Relaxed structures from a DFT study of S at the coincidence interface of Ir(111) with Ta-terminated WC-type TaN(0001)

They can include metastable forms and reference structures, such as a clean host or a free molecule. Learned potentials proposed many of the starting structures, and made any amorphous part.

A periodic cell (Ir95N39STa52), relaxed in r2SCAN with the first 42 atoms held:
187
Lattice="10.8748 0 0 -5.4374 9.4178 0 -5.4374 3.1393 24.319" pbc="T T T"
N 0.795 2.905 20.418
N 3.692 3.577 20.423
N -1.303 5.081 20.423
N 1.629 5.771 20.401
N -6.347 6.482 20.418
N -0.437 7.926 20.418
N 2.497 8.655 20.423
N -4.267 4.31 20.462
N -3.405 7.219 20.454
N -5.475 9.406 20.454
N -2.546 10.105 20.454
N 0.405 10.814 20.462
N -7.564 11.607 20.462
Ta 5.283 3.018 21.908
Ta -2.583 3.983 21.908
Ta 0.355 4.648 21.879
Ta 3.238 5.229 21.879
Ta -4.751 5.972 21.906
Ta -1.693 6.804 21.905
Ta 1.294 7.435 21.879
Ta -6.691 8.131 21.905
Ta -3.809 8.91 21.89
Ta -0.793 9.563 21.906
Ta -8.689 10.312 21.908
Ta -5.882 11.196 21.906
Ta -3.043 11.796 21.905
Ir 1.629 5.771 24.042
Ir 0.355 3.316 24.122
Ir 3.125 3.526 24.098
Ir -1.063 5.597 24.098
Ir -6.483 5.896 24.122
Ir -5.123 8.137 24.125
Ir 0.139 8.101 24.122
Ir -8.05 8.189 24.098
Ir -2.482 8.158 24.125
Ir -3.821 10.435 24.125
Ir -3.694 5.772 24.177
Ir -6.584 10.38 24.177
Ir -1.148 10.579 24.177
Ir -2.432 3.304 24.312
Ir -5.079 3.487 24.312
Ir -9.352 10.521 24.312
Ir 3.022 1.798 2.132
Ir 5.73 1.813 2.092
Ir 0.281 1.891 2.133
Ir 8.427 1.866 2.091
Ir -1.12 4.204 2.095
Ir 1.649 4.19 2.088
Ir 4.344 4.157 2.1
Ir 7.033 4.176 2.09
Ir -2.507 6.531 2.125
Ir 0.254 6.525 2.084
Ir 5.651 6.532 2.133
Ir 2.977 6.564 2.089
Ir -1.055 8.858 2.132
Ir 1.656 8.916 2.096
Ir 4.36 8.954 2.126
Ir -3.813 8.899 2.196
Ir 4.359 1.027 4.32
Ir 7.073 1.037 4.311
Ir -1.092 1.061 4.323
Ir 1.627 1.054 4.35
Ir -2.457 3.411 4.302
Ir 0.262 3.422 4.32
Ir 2.986 3.397 4.33
Ir 5.694 3.387 4.307
Ir -3.834 5.745 4.323
Ir 4.322 5.744 4.316
Ir -1.091 5.753 4.304
Ir 1.624 5.759 4.317
Ir -2.446 8.094 4.347
Ir 0.283 8.091 4.311
Ir 2.984 8.104 4.317
Ir -5.184 8.102 4.35
Ir -1.096 2.602 6.52
Ir 1.602 2.627 6.531
Ir 4.327 2.622 6.53
Ir 7.067 2.602 6.503
Ir -2.429 4.966 6.516
Ir 5.708 4.96 6.525
Ir -3.807 7.313 6.539
Ir -1.074 7.311 6.534
Ir 2.973 9.646 6.527
Ir -5.185 9.666 6.54
Ir -2.457 9.678 6.532
Ir 0.268 9.671 6.527
Ir 0.271 4.964 6.552
Ir 2.977 4.972 6.554
Ir 1.623 7.307 6.564
Ir 4.335 7.299 6.551
Ir 2.952 1.837 8.715
Ir 5.691 1.827 8.695
Ir 8.411 1.766 8.713
Ir -1.067 4.141 8.738
Ir 4.349 4.22 8.736
Ir 7.12 4.161 8.691
Ir -2.435 6.536 8.73
Ir -3.823 8.881 8.732
Ir -1.102 8.884 8.715
Ir 0.245 1.784 8.754
Ir 1.635 4.168 8.786
Ir 0.257 6.513 8.782
Ir 5.741 6.528 8.758
Ir 2.973 6.551 8.803
Ir 1.591 8.892 8.767
Ir 4.327 8.864 8.754
Ir 5.753 3.504 10.829
Ir -1.21 10.407 10.829
Ir -2.419 3.278 10.869
Ir -3.7 5.699 10.994
Ir 4.344 5.818 11.046
Ir -2.494 8.117 11.043
Ir -6.608 10.359 10.979
Ir 0.321 3.312 11.065
Ir 3.058 3.475 11.061
Ir -1.071 5.562 11.121
Ir 0.103 7.96 11.089
Ir -5.162 8.065 11.052
Ir 2.827 8.147 11.065
Ir -3.865 10.427 11.069
Ir 1.613 5.748 11.181
S 6.156 1.521 11.75
Ta 2.319 10.313 13.24
Ta -0.425 1.763 13.282
Ta 2.406 2.395 13.299
Ta -2.55 4.009 13.281
Ta 0.348 4.654 13.327
Ta 3.242 5.245 13.323
Ta -4.725 6.008 13.287
Ta -1.675 6.85 13.294
Ta 1.318 7.466 13.305
Ta -6.662 8.152 13.281
Ta -3.801 8.919 13.287
Ta -0.814 9.638 13.337
Ta 5.308 3.106 13.389
N -2.111 2.188 14.733
N -3.39 7.239 14.743
N -5.461 9.419 14.738
N -2.54 10.121 14.75
N 0.801 2.914 14.781
N 3.686 3.605 14.798
N -4.258 4.342 14.756
N -1.297 5.097 14.774
N 1.628 5.796 14.795
N 4.537 6.502 14.779
N -0.439 7.959 14.776
N 2.506 8.695 14.759
N 0.363 10.861 14.8
Ta 2.466 2.4 16.174
Ta 5.391 3.121 16.193
Ta -2.558 3.86 16.161
Ta 0.372 4.587 16.177
Ta 3.298 5.303 16.181
Ta -4.651 6.026 16.167
Ta -1.721 6.755 16.167
Ta 1.219 7.485 16.171
Ta -6.727 8.206 16.161
Ta -3.804 8.924 16.16
Ta -0.871 9.649 16.179
Ta 2.058 10.383 16.152
Ta -5.892 11.109 16.162
N 0.793 2.883 17.6
N 3.721 3.597 17.609
N -4.228 4.331 17.609
N -1.311 5.061 17.599
N 1.629 5.786 17.598
N -6.316 6.509 17.599
N -3.396 7.229 17.599
N -0.459 7.955 17.602
N 2.478 8.692 17.593
N -5.477 9.411 17.597
N -2.549 10.121 17.605
N 0.386 10.847 17.61
N -7.571 11.585 17.595
Ta 5.392 3.109 19.046
Ta -2.562 3.852 19.038
Ta 0.37 4.576 19.022
Ta 3.298 5.288 19.024
Ta -4.656 6.015 19.035
Ta -1.723 6.745 19.031
Ta 1.219 7.469 19.02
Ta -6.73 8.198 19.029
Ta -3.808 8.916 19.035
Ta -0.87 9.632 19.039
Ta -8.815 10.369 19.037
Ta -5.898 11.102 19.033
Ta -2.971 11.806 19.034

A slab (Ir95N39STa52), relaxed in r2SCAN with the first 42 atoms held:
187
Lattice="10.8748 0 0 -5.4374 9.4178 0 0 0 34.94" pbc="T T F"
N 0.794 2.904 13.614
N 3.691 3.576 13.62
N -1.304 5.081 13.62
N 1.628 5.771 13.597
N 4.528 6.481 13.614
N -0.437 7.926 13.614
N 2.497 8.654 13.62
N 2.89 0.687 13.651
N 5.841 1.395 13.658
N 8.748 2.189 13.658
N 6.608 4.309 13.658
N -3.405 7.219 13.651
N 5.399 9.405 13.651
Ta 4.644 0.145 15.103
Ta 7.623 0.894 15.105
Ta -0.446 1.777 15.103
Ta 2.394 2.377 15.102
Ta 5.282 3.017 15.105
Ta 8.292 3.983 15.105
Ta 0.354 4.648 15.075
Ta 3.237 5.228 15.075
Ta 6.123 5.971 15.103
Ta -1.693 6.804 15.102
Ta 1.293 7.435 15.075
Ta 4.184 8.131 15.102
Ta -3.809 8.91 15.086
Ir 1.628 5.771 17.238
Ir 1.616 1.017 17.322
Ir 0.355 3.316 17.318
Ir 3.124 3.526 17.295
Ir -1.064 5.597 17.295
Ir 4.391 5.895 17.318
Ir 0.139 8.101 17.318
Ir 5.751 8.137 17.322
Ir -2.483 8.158 17.322
Ir 2.824 8.189 17.295
Ir 9.727 0.962 17.374
Ir 4.289 1.16 17.374
Ir 7.18 5.771 17.374
Ir 6.96 1.103 17.509
Ir 8.442 3.304 17.509
Ir 5.795 3.487 17.509
S 5.811 1.422 4.792
Ta 4.515 0.173 6.483
Ta 7.541 0.927 6.483
Ta -0.458 1.659 6.512
Ta 2.425 2.395 6.509
Ta 5.376 3.17 6.483
Ta 8.345 3.87 6.511
Ta 0.372 4.562 6.502
Ta 3.304 5.295 6.507
Ta 6.224 6.016 6.513
Ta -1.727 6.734 6.511
Ta 1.224 7.423 6.505
Ta 4.144 8.188 6.511
Ta -3.811 8.904 6.514
N 5.811 1.423 7.927
N 2.874 0.692 7.972
N 8.751 2.15 7.972
N 0.8 2.87 7.97
N 3.714 3.605 7.968
N 6.646 4.332 7.972
N -1.308 5.039 7.97
N 1.624 5.779 7.965
N 4.556 6.497 7.973
N -3.395 7.219 7.977
N -0.47 7.934 7.967
N 2.475 8.665 7.968
N 5.395 9.393 7.977
Ta 1.209 7.465 9.35
Ta 4.557 0.214 9.35
Ta 7.486 0.942 9.351
Ta -0.461 1.665 9.365
Ta 2.469 2.388 9.356
Ta 5.392 3.112 9.351
Ta 8.316 3.836 9.36
Ta 0.372 4.564 9.354
Ta 3.301 5.288 9.355
Ta 6.225 6.011 9.366
Ta -1.723 6.736 9.362
Ta 4.14 8.188 9.362
Ta -3.809 8.908 9.367
N 2.888 0.696 10.799
N 5.815 1.421 10.789
N 8.737 2.152 10.799
N 0.793 2.873 10.79
N 3.722 3.589 10.789
N 6.642 4.317 10.8
N -1.307 5.047 10.79
N 1.627 5.771 10.779
N 4.555 6.495 10.793
N -3.395 7.218 10.802
N -0.464 7.945 10.789
N 2.468 8.675 10.79
N 5.394 9.397 10.802
Ta 4.566 0.209 12.228
Ta 7.493 0.944 12.233
Ta -0.462 1.677 12.233
Ta 2.467 2.384 12.226
Ta 5.391 3.103 12.233
Ta 8.312 3.845 12.236
Ta 0.37 4.569 12.213
Ta 3.297 5.282 12.213
Ta 6.218 6.007 12.233
Ta -1.724 6.738 12.228
Ta 1.216 7.461 12.212
Ta 4.142 8.19 12.228
Ta -3.809 8.91 12.236
Ir 0.255 0.256 19.61
Ir 2.978 0.298 19.61
Ir 8.368 0.262 19.646
Ir -1.048 2.59 19.647
Ir 1.657 2.651 19.616
Ir 4.361 2.689 19.643
Ir -2.41 4.944 19.649
Ir 0.296 4.963 19.61
Ir 2.992 5.02 19.611
Ir -3.786 7.34 19.623
Ir -1.088 7.307 19.62
Ir 1.596 7.327 19.61
Ir 4.315 7.357 19.62
Ir 5.651 0.263 19.651
Ir 7.065 2.631 19.711
Ir 5.722 5.042 19.652
Ir 0.288 1.835 21.835
Ir 2.994 1.853 21.839
Ir -1.067 4.18 21.842
Ir 1.644 4.199 21.84
Ir 4.351 4.227 21.842
Ir 0.262 6.54 21.832
Ir 2.98 6.568 21.831
Ir 5.705 6.575 21.849
Ir -3.809 8.916 21.841
Ir -1.112 8.899 21.838
Ir 1.601 8.902 21.843
Ir 4.34 8.912 21.84
Ir 5.695 1.848 21.858
Ir 8.431 1.835 21.858
Ir 7.074 4.211 21.859
Ir -2.443 6.546 21.853
Ir 1.631 1.059 24.069
Ir 4.342 1.058 24.069
Ir 7.065 1.057 24.066
Ir 9.794 1.065 24.068
Ir 0.28 3.418 24.069
Ir 2.984 3.419 24.067
Ir 5.7 3.419 24.066
Ir 8.434 3.416 24.065
Ir -1.091 5.769 24.061
Ir 1.628 5.765 24.058
Ir 4.346 5.776 24.061
Ir 7.063 5.769 24.078
Ir -2.446 8.127 24.082
Ir 0.268 8.117 24.064
Ir 2.985 8.123 24.063
Ir 5.701 8.13 24.082
Ir 0.277 0.281 26.268
Ir 2.981 0.278 26.267
Ir 5.708 0.276 26.269
Ir 8.425 0.276 26.267
Ir -1.064 2.645 26.282
Ir 4.325 2.643 26.28
Ir 7.066 2.629 26.267
Ir 1.631 2.665 26.329
Ir -2.444 4.99 26.262
Ir 0.301 4.967 26.328
Ir 2.959 4.97 26.326
Ir 5.699 4.991 26.264
Ir -3.81 7.34 26.273
Ir -1.091 7.329 26.265
Ir 1.628 7.312 26.279
Ir 4.346 7.335 26.265
Ir 0.246 1.807 28.424
Ir 3.017 1.801 28.425
Ir 5.704 1.846 28.445
Ir 8.432 1.85 28.445
Ir -1.14 4.198 28.421
Ir 4.397 4.198 28.421
Ir 7.066 4.201 28.443
Ir 5.696 6.55 28.441
Ir -2.443 6.55 28.441
Ir 0.244 6.598 28.421
Ir 3.011 6.6 28.421
Ir -3.809 8.92 28.443
Ir -1.09 8.909 28.444
Ir 1.626 8.905 28.444
Ir 4.347 8.913 28.446

A slab (Ir96N39STa52, net moment 3.9 μB), relaxed in r2SCAN with the first 42 atoms held:
188
Lattice="10.8748 0 0 -5.4374 9.4178 0 0 0 34.94" pbc="T T F"
N 0.794 2.904 13.614
N 3.691 3.576 13.62
N -1.304 5.081 13.62
N 1.628 5.771 13.597
N 4.528 6.481 13.614
N -0.437 7.926 13.614
N 2.497 8.654 13.62
N 2.89 0.687 13.651
N 5.841 1.395 13.658
N 8.748 2.189 13.658
N 6.608 4.309 13.658
N -3.405 7.219 13.651
N 5.399 9.405 13.651
Ta 4.644 0.145 15.103
Ta 7.623 0.894 15.105
Ta -0.446 1.777 15.103
Ta 2.394 2.377 15.102
Ta 5.282 3.017 15.105
Ta 8.292 3.983 15.105
Ta 0.354 4.648 15.075
Ta 3.237 5.228 15.075
Ta 6.123 5.971 15.103
Ta -1.693 6.804 15.102
Ta 1.293 7.435 15.075
Ta 4.184 8.131 15.102
Ta -3.809 8.91 15.086
Ir 1.628 5.771 17.238
Ir 1.616 1.017 17.322
Ir 0.355 3.316 17.318
Ir 3.124 3.526 17.295
Ir -1.064 5.597 17.295
Ir 4.391 5.895 17.318
Ir 0.139 8.101 17.318
Ir 5.751 8.137 17.322
Ir -2.483 8.158 17.322
Ir 2.824 8.189 17.295
Ir 9.727 0.962 17.374
Ir 4.289 1.16 17.374
Ir 7.18 5.771 17.374
Ir 6.96 1.103 17.509
Ir 8.442 3.304 17.509
Ir 5.795 3.487 17.509
Ta 4.556 0.216 6.506
Ta 7.484 0.942 6.506
Ta -0.464 1.665 6.506
Ta 2.465 2.388 6.504
Ta 5.393 3.113 6.506
Ta 8.319 3.838 6.506
Ta 0.372 4.562 6.5
Ta 3.302 5.287 6.5
Ta 6.229 6.012 6.506
Ta -1.72 6.736 6.504
Ta 1.209 7.462 6.5
Ta 4.138 8.186 6.504
Ta -3.809 8.909 6.507
N 2.883 0.697 7.97
N 5.812 1.423 7.971
N 8.739 2.149 7.971
N 0.792 2.872 7.966
N 3.72 3.595 7.966
N 6.646 4.321 7.971
N -1.302 5.046 7.966
N 1.628 5.77 7.961
N 4.557 6.495 7.966
N -3.393 7.22 7.97
N -0.464 7.944 7.966
N 2.466 8.67 7.966
N 5.394 9.394 7.97
Ta 4.557 0.215 9.36
Ta 7.486 0.942 9.361
Ta -0.463 1.667 9.36
Ta 2.465 2.388 9.357
Ta 5.393 3.112 9.361
Ta 8.318 3.84 9.361
Ta 0.372 4.564 9.351
Ta 3.301 5.286 9.351
Ta 6.227 6.012 9.36
Ta -1.72 6.737 9.357
Ta 1.211 7.462 9.351
Ta 4.139 8.187 9.357
Ta -3.809 8.91 9.362
N 2.886 0.696 10.799
N 5.815 1.421 10.8
N 8.738 2.153 10.799
N 0.792 2.873 10.789
N 3.721 3.59 10.789
N 6.643 4.319 10.8
N -1.307 5.048 10.789
N 1.628 5.771 10.778
N 4.556 6.495 10.789
N -3.395 7.218 10.799
N -0.463 7.943 10.789
N 2.47 8.673 10.789
N 5.394 9.397 10.799
Ta 4.565 0.209 12.232
Ta 7.494 0.944 12.236
Ta -0.461 1.677 12.232
Ta 2.466 2.384 12.226
Ta 5.391 3.104 12.236
Ta 8.312 3.846 12.236
Ta 0.37 4.569 12.212
Ta 3.297 5.282 12.212
Ta 6.218 6.008 12.232
Ta -1.724 6.738 12.226
Ta 1.217 7.461 12.212
Ta 4.142 8.189 12.226
Ta -3.809 8.91 12.234
Ir 0.257 0.258 19.608
Ir 2.978 0.3 19.608
Ir 8.37 0.263 19.646
Ir -1.047 2.593 19.649
Ir 1.658 2.653 19.617
Ir 4.363 2.689 19.647
Ir -2.409 4.946 19.647
Ir 0.296 4.97 19.617
Ir 2.994 5.021 19.614
Ir -3.783 7.341 19.607
Ir -1.084 7.307 19.623
Ir 1.596 7.329 19.617
Ir 4.317 7.358 19.617
Ir 5.651 0.267 19.651
Ir 7.067 2.633 19.712
Ir 5.723 5.043 19.651
Ir 0.29 1.835 21.837
Ir 2.996 1.853 21.842
Ir -1.071 4.179 21.845
Ir 1.651 4.197 21.834
Ir 4.359 4.229 21.848
Ir 0.262 6.546 21.839
Ir -2.452 6.551 21.84
Ir 2.99 6.57 21.834
Ir 5.711 6.58 21.839
Ir -3.808 8.913 21.83
Ir -1.112 8.909 21.838
Ir 1.606 8.911 21.844
Ir 4.344 8.915 21.84
Ir 8.433 1.838 21.861
Ir 5.697 1.854 21.863
Ir 7.073 4.213 21.863
Ir -1.08 5.776 24.047
Ir 1.621 5.778 24.038
Ir 0.268 8.113 24.049
Ir 1.634 1.064 24.073
Ir 4.347 1.056 24.077
Ir 7.066 1.059 24.074
Ir 9.793 1.065 24.07
Ir 0.277 3.42 24.066
Ir 2.99 3.421 24.072
Ir 5.707 3.423 24.073
Ir 8.433 3.42 24.075
Ir 4.344 5.78 24.073
Ir 7.067 5.779 24.077
Ir -2.448 8.126 24.075
Ir 2.987 8.129 24.065
Ir 5.709 8.129 24.073
Ir 0.275 0.28 26.272
Ir 2.996 0.281 26.28
Ir 5.709 0.287 26.278
Ir 8.425 0.283 26.274
Ir -1.088 2.637 26.276
Ir 1.639 2.637 26.276
Ir 4.356 2.638 26.283
Ir 7.062 2.639 26.283
Ir -2.454 4.986 26.277
Ir 0.274 4.991 26.27
Ir 2.998 4.987 26.276
Ir 5.707 4.984 26.285
Ir -3.807 7.339 26.279
Ir -1.086 7.339 26.273
Ir 1.629 7.342 26.27
Ir 4.348 7.341 26.276
Ir 2.951 1.825 28.45
Ir 8.475 1.824 28.445
Ir 0.275 1.856 28.447
Ir -1.083 4.207 28.439
Ir 1.631 4.209 28.44
Ir -2.443 6.56 28.443
Ir 0.271 6.558 28.441
Ir 2.985 6.562 28.44
Ir 5.708 6.612 28.449
Ir -3.801 8.912 28.449
Ir -1.083 8.907 28.442
Ir 1.63 8.91 28.44
Ir 4.348 8.914 28.447
Ir 5.714 1.809 28.53
Ir 4.316 4.228 28.528
Ir 7.105 4.225 28.529
S 5.708 3.421 30.159
